Calculated properties

At the r2SCAN meta-GGA level, Ag(Au) in AuNiSb (F-43m) (1-in-8 replacement) shows a density of states within about 0.4 eV of the Fermi level of 0.534 states/eV per atom. According to v2-sregTM, Ti5Se4 (I4/m) has a density of states within about 0.4 eV of the Fermi level of 0.775 states/eV per atom. According to r2SCAN+D3(BJ), CdSc6SiZn4 (Cmmm) has a density of states within about 0.4 eV of the Fermi level of 0.638 states/eV per atom and an energy of mixing from Sc6Zn5Si and Sc6Cd5Si in the Cmmm structure of 10.24 meV/atom. According to DFT (PBEsol), Hf2Mo3Cr (R-3m) has a density of states within about 0.4 eV of the Fermi level of 0.636 states/eV per atom.